Relaxed structures from a DFT study of Ti(CH3)Cl3 adsorbed on Si-terminated C54-TiSi2(111) precovered with 3.7 N(CH3)2 per nm²

They can include metastable forms and reference structures, such as a clean host or a free molecule. Learned potentials proposed many of the starting structures, and made any amorphous part.

A slab (C11Cl3H33N5Si48Ti25, net moment 0.3 μB), relaxed in rev-vdW-DF2 with the first 30 atoms held:
125
Lattice="11.8869 0 0 -3.2621 11.4608 0 0 0 27.5" pbc="T T F"
Si 0.07 2.651 6
Si 6.014 2.651 6
Si 2.945 6.471 6
Si 8.889 6.471 6
Si -0.123 10.292 6
Si 5.82 10.292 6
Si 3.042 1.896 6.934
Si 8.986 1.896 6.934
Si -0.026 5.716 6.934
Si 5.917 5.716 6.934
Si 2.849 9.536 6.934
Si 8.792 9.536 6.934
Ti 5.072 0.384 7.256
Ti 11.016 0.384 7.256
Ti 2.004 4.204 7.256
Ti 7.947 4.204 7.256
Ti -1.065 8.024 7.256
Ti 4.879 8.024 7.256
Ti -0.968 3.448 8.19
Ti 4.975 3.448 8.19
Ti 1.907 7.269 8.19
Ti 7.85 7.269 8.19
Ti -1.162 11.089 8.19
Ti 4.782 11.089 8.19
Si 1.062 1.936 8.512
Si 7.005 1.936 8.512
Si 3.937 5.757 8.512
Si 9.88 5.757 8.512
Si 0.868 9.577 8.512
Si 6.812 9.577 8.512
Si 3.993 1.194 9.448
Si 9.923 1.212 9.447
Si 0.958 5.033 9.434
Si 6.855 5.01 9.45
Si -2.155 8.837 9.43
Si 3.784 8.862 9.429
Si 5.755 7.306 9.646
Si 2.923 3.431 9.7
Si 8.86 3.485 9.721
Si -0.144 7.273 9.748
Si 2.727 11.096 9.725
Si 8.665 11.098 9.729
Si 5.867 2.67 10.546
Si -0.024 2.648 10.551
Si 2.851 6.522 10.566
Si -0.202 10.363 10.573
Si 5.728 10.388 10.624
Si 8.931 6.54 10.892
Ti 1.982 1.161 11.089
Ti 7.893 1.2 11.068
Ti -0.989 4.941 11.141
Ti 4.823 4.953 11.108
Ti 1.811 8.824 11.11
Ti 7.75 8.828 11.061
Si 6.733 6.508 11.82
Ti 1.932 4.222 11.858
Ti 4.719 7.991 11.873
Ti 4.985 0.397 11.961
Ti 10.901 0.382 11.977
Ti 7.817 4.188 11.984
Ti -1.08 8.017 12.044
Si 9.85 2.687 12.08
Si 0.993 6.511 12.147
Si -2.162 10.343 12.14
Si 3.844 2.687 12.198
Si 3.796 10.356 12.158
Si 0.289 2.604 12.922
Si 6.156 2.571 12.908
Si 0.196 10.001 12.927
Si 6.207 9.765 12.96
Si 9.848 5.72 13.222
Si 3.286 6.218 13.182
N 6.768 11.149 14.019
H 8.193 0.77 14.066
N 8.432 4.958 14.101
N 0.926 11.158 14.106
H 2.482 0.965 14.221
N -1.443 7.144 14.187
H 7.085 6.625 14.256
H 8.63 8.217 14.405
H 2.511 9.801 14.542
H 8.661 10.323 14.51
H 0.366 6.067 14.578
C 8.981 0.425 14.748
H 9.764 3.38 14.653
H 6.448 5.068 14.832
C 7.35 5.701 14.789
C 3.299 0.604 14.86
N 3.417 6 14.912
H 2.237 4.257 14.959
C -0.275 6.826 15.046
C 9.528 7.974 14.986
C 1.931 10.594 15.033
C 7.841 10.859 14.993
C 8.907 3.932 15.062
H 9.437 1.293 15.244
H 3.874 1.478 15.214
H 0.327 7.738 15.21
H 4.591 7.728 15.153
H 8.088 3.221 15.265
H -1.847 8.911 15.262
H 11.502 0.352 15.373
H 2.624 11.391 15.353
H 5.263 11.241 15.525
C 2.804 4.908 15.643
H 2.869 0.086 15.736
H 7.649 5.963 15.819
C 4.11 6.948 15.765
H 7.462 10.265 15.847
H 9.238 7.466 15.923
H 1.437 10.177 15.931
H 9.218 4.401 16.015
H -0.615 6.438 16.024
H 3.568 4.284 16.15
H 2.111 5.279 16.424
H 4.889 6.448 16.373
H 3.411 7.441 16.471
Cl 0.221 2.736 16.71
H 9.721 0.42 17.886
Cl -2.045 10.861 18
Ti 0.237 1.35 18.457
C 10.14 0.905 18.783
H 9.587 1.834 18.995
H 10.057 0.223 19.645
Cl 0.966 2.307 20.306

A slab (C11Cl3H33N5Si48Ti25, net moment 0.3 μB), relaxed in rev-vdW-DF2 with the first 30 atoms held:
125
Lattice="11.8869 0 0 -3.2621 11.4608 0 0 0 27.5" pbc="T T F"
Si 0.07 2.651 6
Si 6.014 2.651 6
Si 2.945 6.471 6
Si 8.889 6.471 6
Si -0.123 10.292 6
Si 5.82 10.292 6
Si 3.042 1.896 6.934
Si 8.986 1.896 6.934
Si -0.026 5.716 6.934
Si 5.917 5.716 6.934
Si 2.849 9.536 6.934
Si 8.792 9.536 6.934
Ti 5.072 0.384 7.256
Ti 11.016 0.384 7.256
Ti 2.004 4.204 7.256
Ti 7.947 4.204 7.256
Ti -1.065 8.024 7.256
Ti 4.879 8.024 7.256
Ti -0.968 3.448 8.19
Ti 4.975 3.448 8.19
Ti 1.907 7.269 8.19
Ti 7.85 7.269 8.19
Ti -1.162 11.089 8.19
Ti 4.782 11.089 8.19
Si 1.062 1.936 8.512
Si 7.005 1.936 8.512
Si 3.937 5.757 8.512
Si 9.88 5.757 8.512
Si 0.868 9.577 8.512
Si 6.812 9.577 8.512
Si 3.999 1.212 9.45
Si 6.857 5.024 9.444
Si 3.797 8.838 9.445
Si 9.929 1.2 9.452
Si 0.916 5.015 9.453
Si -2.15 8.849 9.455
Si 2.923 3.457 9.742
Si 8.867 3.456 9.72
Si -0.142 7.264 9.704
Si 5.798 7.278 9.739
Si 2.735 11.094 9.709
Si 8.663 11.099 9.738
Si -0.226 10.341 10.534
Si -0.048 2.726 10.577
Si 5.906 2.7 10.586
Si 2.843 6.546 10.566
Si 8.765 6.51 10.574
Si 5.702 10.366 10.568
Ti 1.995 1.175 11.127
Ti 7.94 1.198 11.133
Ti -1.078 5.031 11.149
Ti 4.866 5 11.114
Ti 1.8 8.828 11.091
Ti 7.728 8.804 11.111
Ti 4.987 0.413 11.873
Ti 7.819 4.192 11.894
Ti -1.158 8.025 11.872
Ti 10.911 0.388 12.007
Ti 1.92 4.188 12.011
Ti 4.771 8.025 11.997
Si 3.999 2.696 12.194
Si 9.877 2.758 12.233
Si 6.84 6.505 12.199
Si 0.88 6.56 12.185
Si -2.257 10.312 12.151
Si 3.743 10.398 12.203
Si 0.315 2.367 12.932
Si 3.201 6.162 12.915
Si 6.064 9.997 12.917
Si 0.056 10.218 12.894
Si 9.119 6.317 13.115
Si 6.275 2.489 13.189
N 1.164 3.432 14.123
N 3.939 7.329 14.078
H 2.275 8.658 14.143
N 6.916 11.044 14.119
H 8.584 0.969 14.335
H -0.417 4.84 14.317
H 2.629 1.923 14.474
H 8.376 9.526 14.453
H 5.459 5.925 14.558
H -0.695 7.467 14.651
N 9.318 6.504 14.847
C 3.048 8.252 14.807
C 9.376 0.508 14.938
H 4.801 0.709 14.853
N 6.316 2.172 14.907
C 0.368 4.377 14.928
C 2.145 2.756 15.001
C 4.902 6.743 15.034
C 7.896 10.356 14.989
H 7.946 3.453 15.242
H 3.636 9.09 15.216
H 10.026 1.306 15.339
H 2.924 3.474 15.311
H 1.025 5.169 15.327
H 8.679 11.066 15.307
H 7.485 5.631 15.366
C -1.477 7.282 15.409
H 5.618 7.518 15.358
C 5.477 1.196 15.574
H 2.556 7.72 15.643
C 7.202 2.877 15.813
H -0.106 3.857 15.782
C 8.319 6.163 15.838
H -1.822 8.265 15.78
H 5.65 11.432 15.788
H 1.644 2.362 15.905
H 4.375 6.352 15.925
H 7.392 9.956 15.889
H 6.087 0.404 16.05
H -1.01 6.75 16.26
H 7.921 7.07 16.336
H 4.86 1.663 16.367
H 7.739 2.169 16.471
H 6.645 3.575 16.47
H 8.747 5.514 16.627
Cl 0.339 10.006 16.8
Cl 1.525 6.779 18.177
Cl 3.761 9.769 18.182
Ti 1.672 9.002 18.27
C 0.956 9.538 20.118
H -0.086 9.192 20.218
H 0.994 10.634 20.22
H 1.579 9.07 20.896

A slab (C11Cl3H33N5Si48Ti25), relaxed in rev-vdW-DF2 with the first 30 atoms held:
125
Lattice="11.8869 0 0 -3.2621 11.4608 0 0 0 27.5" pbc="T T F"
Si 0.07 2.651 6
Si 6.014 2.651 6
Si 2.945 6.471 6
Si 8.889 6.471 6
Si -0.123 10.292 6
Si 5.82 10.292 6
Si 3.042 1.896 6.934
Si 8.986 1.896 6.934
Si -0.026 5.716 6.934
Si 5.917 5.716 6.934
Si 2.849 9.536 6.934
Si 8.792 9.536 6.934
Ti 5.072 0.384 7.256
Ti 11.016 0.384 7.256
Ti 2.004 4.204 7.256
Ti 7.947 4.204 7.256
Ti -1.065 8.024 7.256
Ti 4.879 8.024 7.256
Ti -0.968 3.448 8.19
Ti 4.975 3.448 8.19
Ti 1.907 7.269 8.19
Ti 7.85 7.269 8.19
Ti -1.162 11.089 8.19
Ti 4.782 11.089 8.19
Si 1.062 1.936 8.512
Si 7.005 1.936 8.512
Si 3.937 5.757 8.512
Si 9.88 5.757 8.512
Si 0.868 9.577 8.512
Si 6.812 9.577 8.512
Si 3.959 1.208 9.433
Si -2.136 8.855 9.425
Si 3.763 8.859 9.447
Si 9.954 1.226 9.452
Si 0.905 5.031 9.452
Si 6.856 5.043 9.457
Si 2.916 3.452 9.703
Si 8.876 3.469 9.746
Si -0.147 7.28 9.694
Si 8.688 11.113 9.745
Si 5.785 7.306 9.756
Si 2.721 11.11 9.773
Si 5.928 2.778 10.521
Si 2.818 6.506 10.526
Si 5.779 10.437 10.517
Si -0.05 2.721 10.611
Si 8.747 6.508 10.559
Si -0.224 10.358 10.593
Ti 7.951 1.223 11.129
Ti -1.123 5.014 11.139
Ti 4.845 5.01 11.127
Ti 7.783 8.822 11.087
Ti 1.987 1.198 11.159
Ti 1.802 8.782 11.203
Ti -1.236 8.021 11.829
Ti 1.917 4.224 11.86
Ti 10.964 0.429 11.998
Ti 7.863 4.229 11.967
Ti 5.019 0.292 12.117
Si 3.953 2.686 12.137
Si 0.722 6.489 12.144
Ti 4.775 7.968 12.092
Si 6.884 6.55 12.201
Si 3.876 10.34 12.158
Si -2.13 10.354 12.21
Si 9.969 2.745 12.265
Si 6.277 2.413 12.843
Si 6.217 9.936 12.819
Si 2.914 6.465 12.991
Si 9.138 6.272 13.115
Si 0.152 9.902 13.084
Si 0.47 2.384 13.164
H 4.971 4.663 14.032
N 6.81 3.586 14.093
N 6.904 10.924 14.133
H 8.438 0.651 14.318
H 8.494 9.549 14.449
H 2.889 3.067 14.519
Ti 2.636 9.249 14.497
Cl 5.797 0.209 14.644
H 8.651 2.709 14.656
C 5.768 4.406 14.742
H -0.793 5.012 14.728
Cl 5.012 8.273 14.667
H -0.147 7.582 14.784
N 0.87 2.556 14.87
N 9.318 6.138 14.868
N 0.357 9.631 14.904
C 9.166 0.149 14.962
C 7.902 10.284 15.011
C 7.776 3.17 15.124
H 6.204 5.342 15.12
H 3.368 0.275 15.197
C 2.165 3.024 15.346
Cl 2.314 6.842 15.273
H 7.574 7.243 15.283
C -0.347 8.45 15.419
H -1.435 8.633 15.428
H 8.582 11.05 15.414
C -1.471 5.428 15.491
H 9.65 0.886 15.615
H 10.802 2.303 15.588
H 5.319 3.853 15.589
H 5.373 10.884 15.601
H 8.108 4.062 15.668
C -0.091 10.792 15.714
H 7.32 2.462 15.842
H 2.091 4.033 15.793
C 8.414 6.766 15.809
H 7.398 9.768 15.848
H -1.179 10.715 15.879
C -0.062 2.397 15.968
H 2.562 2.337 16.118
H 10.039 4.592 16.109
H -0.881 6.078 16.162
H 8.925 7.539 16.418
H -0.012 8.229 16.447
H 7.996 6.028 16.523
H 0.177 1.507 16.584
H -0.028 3.275 16.638
C 2.989 9.489 16.632
H 0.413 10.804 16.694
H 3.551 10.406 16.867
H 3.526 8.622 17.038
H 2.005 9.553 17.125

A slab (C11Cl3H33N5Si48Ti25, net moment 0.3 μB), relaxed in rev-vdW-DF2 with the first 30 atoms held:
125
Lattice="11.8869 0 0 -3.2621 11.4608 0 0 0 27.5" pbc="T T F"
Si 0.07 2.651 6
Si 6.014 2.651 6
Si 2.945 6.471 6
Si 8.889 6.471 6
Si -0.123 10.292 6
Si 5.82 10.292 6
Si 3.042 1.896 6.934
Si 8.986 1.896 6.934
Si -0.026 5.716 6.934
Si 5.917 5.716 6.934
Si 2.849 9.536 6.934
Si 8.792 9.536 6.934
Ti 5.072 0.384 7.256
Ti 11.016 0.384 7.256
Ti 2.004 4.204 7.256
Ti 7.947 4.204 7.256
Ti -1.065 8.024 7.256
Ti 4.879 8.024 7.256
Ti -0.968 3.448 8.19
Ti 4.975 3.448 8.19
Ti 1.907 7.269 8.19
Ti 7.85 7.269 8.19
Ti -1.162 11.089 8.19
Ti 4.782 11.089 8.19
Si 1.062 1.936 8.512
Si 7.005 1.936 8.512
Si 3.937 5.757 8.512
Si 9.88 5.757 8.512
Si 0.868 9.577 8.512
Si 6.812 9.577 8.512
Si 3.998 1.212 9.45
Si 6.857 5.024 9.444
Si 3.797 8.838 9.445
Si 9.929 1.2 9.452
Si 0.916 5.015 9.453
Si -2.151 8.85 9.455
Si 2.923 3.457 9.742
Si 8.867 3.456 9.72
Si -0.142 7.264 9.703
Si 5.798 7.278 9.739
Si 2.735 11.094 9.709
Si 8.663 11.099 9.738
Si -0.226 10.341 10.536
Si -0.048 2.727 10.577
Si 5.906 2.7 10.586
Si 2.844 6.547 10.566
Si 8.765 6.512 10.574
Si 5.702 10.366 10.567
Ti 1.995 1.175 11.128
Ti 7.939 1.198 11.133
Ti -1.078 5.032 11.15
Ti 4.867 5 11.115
Ti 1.8 8.828 11.089
Ti 7.728 8.805 11.113
Ti 4.988 0.414 11.873
Ti 7.819 4.192 11.895
Ti -1.156 8.028 11.87
Ti 10.91 0.389 12.007
Ti 1.919 4.189 12.01
Ti 4.772 8.025 11.997
Si 3.997 2.697 12.193
Si 9.876 2.759 12.232
Si 6.841 6.506 12.2
Si 0.882 6.561 12.184
Si -2.258 10.312 12.152
Si 3.741 10.398 12.203
Si 0.314 2.369 12.931
Si 3.203 6.16 12.915
Si 6.062 10 12.916
Si 0.057 10.222 12.897
Si 9.122 6.318 13.112
Si 6.27 2.493 13.189
N 1.16 3.436 14.123
N 3.942 7.327 14.077
H 2.282 8.655 14.137
N 6.909 11.051 14.119
H 8.574 0.975 14.33
H -0.424 4.839 14.314
H 2.626 1.931 14.475
H 8.369 9.536 14.458
H 5.462 5.922 14.558
H -0.659 7.439 14.63
N 9.335 6.523 14.843
C 3.054 8.252 14.805
C 9.365 0.516 14.935
H 4.779 0.744 14.88
N 6.307 2.194 14.913
C 0.362 4.38 14.926
C 2.141 2.763 15.002
C 4.904 6.741 15.034
C 7.887 10.366 14.993
H 7.936 3.479 15.229
H 3.643 9.093 15.208
H 10.014 1.315 15.335
H 2.919 3.482 15.311
H 1.017 5.174 15.323
H 8.668 11.079 15.31
H 7.497 5.672 15.382
C -1.45 7.297 15.388
H 5.62 7.515 15.358
C 5.456 1.239 15.595
H 2.566 7.728 15.646
H -1.779 8.302 15.719
C 7.195 2.908 15.809
H -0.112 3.86 15.781
C 8.335 6.206 15.843
H 5.639 11.441 15.785
H 1.64 2.369 15.907
H 4.377 6.351 15.924
H 7.382 9.967 15.893
H 6.058 0.453 16.092
H 0.755 9.757 16.145
H -1.002 6.785 16.26
H 7.944 7.124 16.326
H 4.842 1.733 16.375
H 7.736 2.207 16.472
H 6.64 3.612 16.462
H 8.761 5.568 16.642
C 0.458 9.976 17.186
H -0.571 9.62 17.361
H 0.502 11.063 17.363
Cl 1.493 6.862 18.115
Cl 3.74 9.825 18.108
Ti 1.705 9.038 18.532
Cl 0.936 9.626 20.509

A slab (C11Cl3H33N5Si48Ti25), relaxed in rev-vdW-DF2 with the first 30 atoms held:
125
Lattice="11.8869 0 0 -3.2621 11.4608 0 0 0 27.5" pbc="T T F"
Si 0.07 2.651 6
Si 6.014 2.651 6
Si 2.945 6.471 6
Si 8.889 6.471 6
Si -0.123 10.292 6
Si 5.82 10.292 6
Si 3.042 1.896 6.934
Si 8.986 1.896 6.934
Si -0.026 5.716 6.934
Si 5.917 5.716 6.934
Si 2.849 9.536 6.934
Si 8.792 9.536 6.934
Ti 5.072 0.384 7.256
Ti 11.016 0.384 7.256
Ti 2.004 4.204 7.256
Ti 7.947 4.204 7.256
Ti -1.065 8.024 7.256
Ti 4.879 8.024 7.256
Ti -0.968 3.448 8.19
Ti 4.975 3.448 8.19
Ti 1.907 7.269 8.19
Ti 7.85 7.269 8.19
Ti -1.162 11.089 8.19
Ti 4.782 11.089 8.19
Si 1.062 1.936 8.512
Si 7.005 1.936 8.512
Si 3.937 5.757 8.512
Si 9.88 5.757 8.512
Si 0.868 9.577 8.512
Si 6.812 9.577 8.512
Si 0.942 5.029 9.428
Si -2.155 8.827 9.447
Si 3.994 1.194 9.451
Si 9.929 1.197 9.452
Si 6.87 5.02 9.463
Si 3.805 8.858 9.452
Si 2.936 3.441 9.707
Si -0.152 7.277 9.718
Si 5.808 7.265 9.73
Si 2.732 11.102 9.74
Si 8.683 11.094 9.714
Si 8.886 3.454 9.751
Si -0.24 10.363 10.548
Si -0.06 2.678 10.569
Si 5.893 2.701 10.598
Si 2.84 6.534 10.556
Si 5.713 10.362 10.591
Si 8.818 6.531 10.707
Ti 1.993 1.19 11.123
Ti 7.927 1.196 11.131
Ti -1.022 4.992 11.081
Ti 1.798 8.816 11.094
Ti 7.736 8.829 11.076
Ti 4.842 4.998 11.166
Ti 10.909 0.373 11.893
Ti 1.857 4.172 11.853
Ti 4.791 8.03 11.922
Ti 5.006 0.413 11.994
Ti 7.872 4.191 11.972
Ti -1.199 7.981 11.98
Si 6.801 6.528 12.115
Si 3.948 2.728 12.205
Si 0.933 6.515 12.168
Si -2.188 10.376 12.211
Si 3.811 10.364 12.181
Si 9.927 2.699 12.281
Si 0.153 9.983 12.86
Si 0.413 2.388 13.127
Si 3.151 6.185 13.083
Si 6.233 2.582 13.15
Si 9.56 5.665 13.239
Si 6.066 10.22 13.214
H 7.821 8.026 13.921
N -2.053 7.334 13.998
N 1.037 10.945 14.118
H 4.417 8.237 14.168
H 2.435 9.357 14.314
H 2.739 0.884 14.463
C 8.693 8.06 14.584
Ti 8.153 3.631 14.682
H -0.107 6.829 14.668
H 8.972 9.119 14.724
N 0.79 2.138 14.817
H 5.021 4.971 14.78
N 3.199 5.998 14.837
N 5.886 9.591 14.847
H 1.906 3.909 14.938
C 2.006 10.166 14.919
C 3.425 0.242 15.03
H 11.688 0.313 14.956
C -0.97 7.411 14.998
C 5.133 8.377 15.009
C 5.987 2.408 15.111
Cl 10.406 4.485 15.064
H 5.775 7.478 15.074
H -0.667 8.467 15.113
H 4.939 2.722 15.203
H 1.662 7.368 15.224
H 6.095 1.341 15.331
Cl 8.862 1.586 15.344
H 2.835 10.806 15.267
C 4.258 5.28 15.507
C 0.249 1.068 15.619
C 1.52 3.113 15.593
H 8.424 7.618 15.557
H 4.027 0.859 15.71
C 2.256 6.612 15.748
H -0.43 11.004 15.652
H 1.507 9.726 15.803
H 6.503 2.944 15.933
H 4.503 8.417 15.919
H 3.875 4.378 16.023
H -1.308 7.029 15.977
H 7.093 10.902 15.969
H 2.373 2.64 16.118
C 6.478 10.014 16.103
H 1.045 0.578 16.213
Cl 7.457 5.224 16.175
H 1.568 5.874 16.204
H 11.365 1.429 16.323
H 4.748 5.905 16.273
H 0.877 3.579 16.367
H 7.098 9.213 16.546
H 2.791 7.117 16.575
H 5.685 10.261 16.835
